1. Ni-Cu-Zn compound Ni2CuZn3 (space group #123), (110) surface plane, film 7.6 angstroms in thickness: PW91 (remark: doubtful) electronic density of states near the Fermi level (within about 0.2 eV) 0.370 states/eV per atom
2. WMoB2 (space group I-4m2): MACE-MPA-0 (machine-learned potential) (remark: without LO-TO splitting) highest optical phonon frequency at Γ 604 cm^-1
3. Sb2SeTe2 (space group #6), 2D sheet, 2L: DFT (LDA) (remark: doubtful) ionisation energy 4.97 eV
4. Ti-Cu-Al compound TiCuAl2 (space group #123), (110) surface plane, film 6.0 angstroms in thickness: rev-vdW-DF2 workfunction 4.44 eV
5. Hf6C5 (space group C2/m): DFT-PBEsol formation energy per atom -1.00 eV/atom
6. h-Al2Ti, molybdenum substitutional on titanium (Mo_Ti), sublattice concentration 1/12: DFT-PBE electronic density of states near the Fermi level (within about 0.4 eV) 0.495 states/eV per atom
7. face-centered cubic Cu, neutral hydrogen interstitial defect (H_i), 27-atom cell, μi = μi(pure element): DFT-PBE formation energy E_f 0.49 eV
8. Bi4Sn3GeO14 (space group R-3m): SevenNet-l3i5+D3(BJ) (machine-learned potential) (remark: doubtful: the cell and its end members may not have kept one structure) energy relative to the composition-weighted average of Bi2Sn2O7 and Bi2Ge2O7 in their Fd-3m forms 0.018 meV per atom